First-principles data

With PBEsol, we obtain for WNbB4 (R-3m, #166) (2 + 2 superlattice) a DOS near EF (about ±0.4 eV) of 0.255 states/eV per atom.
Calculations on Al3CuRh2Pt2 (Pmmm, #47) (1 + 1 superlattice) with r2SCAN yield a DOS near EF (about ±0.4 eV) of 0.269 states/eV per atom.
Calculations on Co6NbTa (P4/mmm, #123) (1 + 1 superlattice) with HLE17 yield a DOS near EF (about ±0.4 eV) of 1.005 states/eV per atom.
With PBEsol, we obtain for AlNiTcTi (F-43m, #216) (remark: doubtful: the average over energy may be far from the value at the Fermi level itself, and can even change the other way) a DOS near EF (about ±0.4 eV) of 0.415 states/eV per atom.
Calculations on Pb2Tl2KCs (P4mm, #99) with OFR2 yield a DOS near EF (about ±0.4 eV) of 0.403 states/eV per atom.
Calculations on SnNi2Co2U (Imm2, #44) (1 + 1 superlattice) with PBEsol yield a DOS near EF (about ±0.4 eV) of 1.505 states/eV per atom.
Calculations on GaCuCoRu (P4mm, #99) with vdW-DF-cx yield a DOS near EF (about ±0.4 eV) of 1.160 states/eV per atom, a spin polarization near the Fermi level of -31.10 % and a largest local magnetic moment (spin contribution) of 0.944 Bohr magnetons.
With PBEsol, we obtain for NbTi (Pmmn, #59) a DOS near EF (about ±0.4 eV) of 1.641 states/eV per atom.
With HSE03, we obtain for Hf2Mg (R-3m, #166) a DOS near EF (about ±0.4 eV) of 0.466 states/eV per atom.
With SCAN, we obtain for CdZnAu2Mg4Ba2 (P4mm, #99) (1 + 1 superlattice) a DOS near EF (about ±0.4 eV) of 0.612 states/eV per atom.
Calculations on ZnIrTiMg (F-43m, #216) with SG4 yield a DOS near EF (about ±0.4 eV) of 0.648 states/eV per atom.
With WC, we obtain for YInN (P3m1) (4 + 4 superlattice) a DOS near EF (about ±0.4 eV) of 0.508 states/eV per atom.
With PBEsol, we obtain for IrCoLiSi (F-43m, #216) (1 + 1 superlattice) a DOS near EF (about ±0.4 eV) of 0.577 states/eV per atom, a G_VRH of 119.1 GPa, a VRH-averaged elastic modulus E of 302.4 GPa, a max. Γ phonon freq. (computed cell) of 541.8 cm^-1, a Voigt-Reuss-Hill Poisson ratio ν_VRH of 0.270 and a polycrystalline longitudinal sound velocity of 5.906 km/s.
With HISS, we obtain for AlZn2La2Ca2 (R-3m, #166) (2 + 2 superlattice) a DOS near EF (about ±0.4 eV) of 0.835 states/eV per atom.
Calculations on Bi2Zn2Ba (I4/mmm, #139) with SG4 yield a DOS near EF (about ±0.4 eV) of 0.282 states/eV per atom.
With r2SCAN+rVV10, we obtain for oP10-CrB4 a DOS near EF (about ±0.4 eV) of 0.107 states/eV per atom.
With optB88-vdW, we obtain for PdTe2 (P-3m1) a DOS near EF (about ±0.4 eV) of 0.514 states/eV per atom, a G_VRH of 22.20 GPa, a VRH-averaged elastic modulus E of 58.20 GPa, a second-order elastic constant C11 of 110.5 GPa, a second-order elastic constant C12 of 40.07 GPa and a second-order elastic constant C13 of 33.44 GPa.
Calculations on Y2La2GePTe2 (Cmmm, #65) (1 + 1 superlattice) with rVV10 yield a DOS near EF (about ±0.4 eV) of 0.327 states/eV per atom.
With PBEsol, we obtain for YSiGe (I-4m2, #119) (1 + 1 superlattice) a DOS near EF (about ±0.4 eV) of 0.366 states/eV per atom.
With HISS, we obtain for CaF2-type NiSi2 a DOS near EF (about ±0.4 eV) of 0.218 states/eV per atom, a G_VRH of 59.23 GPa, a VRH-averaged elastic modulus E of 159.8 GPa, a second-order elastic constant C11 of 213.5 GPa, a second-order elastic constant C12 of 157.2 GPa and a second-order elastic constant C44 of 96.90 GPa.
With AM05, we obtain for InAgSeS (Pc, #7) (2 + 2 superlattice) a DOS near EF (about ±0.4 eV) of 0.174 states/eV per atom.
Calculations on Au2W3Ta3 (R32, #155) (1 + 1 superlattice) with MS1 yield a DOS near EF (about ±0.4 eV) of 1.024 states/eV per atom.
Calculations on Pd3Mg (Pmmn, #59) with LAK yield a DOS near EF (about ±0.4 eV) of 0.688 states/eV per atom.
With AM05, we obtain for TiScGe (P4/nmm, #129) a DOS near EF (about ±0.4 eV) of 0.907 states/eV per atom.